{"compound": "a-SiO2 slab with 4.1 surface OH per nm²", "system": "reaction O-H* + RuO4 → O-RuO3(OH)* at a full inhibitor layer of butyltrihydroxysilane (bound by Si(nBu)(OH)3 + H* → SiC4H11O2* + H2O; 2.8 per nm²), less one molecule per cell,, 1.45 nm² cell, gas at 10 Pa", "method": "transition-state theory on r2SCAN+rVV10", "remark": "not checked against measurements; one patch of a glass that a learned potential made; the slab has a lower form; with estimated vibrations", "log10(A / s⁻¹) for the reaction from the adsorbed state at 250 °C": 11.2, "common logarithm of the forward reaction rate coefficient (per second, from the adsorbed state) at 250 °C": 0.2}
{"compound": "bare Ru(0001)", "system": "reaction Ru(dmbd)(CO)3 → C9H9O3Ru* + H* (by C-H scission; Ru(dmbd)(CO)3 = tricarbonyl(2,3-dimethylbutadiene)ruthenium) at a full inhibitor layer of ethanol (bound by EtOH → C2H5O* + ½ H2; 5.7 per nm²), less one molecule per cell,, 1.57 nm² cell, gas at 10 Pa", "method": "transition-state theory on r2SCAN+rVV10", "remark": "not checked against measurements; an unconfirmed saddle; the inhibitors move aside, over an unknown barrier; with estimated vibrations", "log10(A / s⁻¹) for the reaction from the adsorbed state at 250 °C": 11.7, "common logarithm of the forward reaction rate coefficient (per second, from the adsorbed state) at 250 °C": 0.6}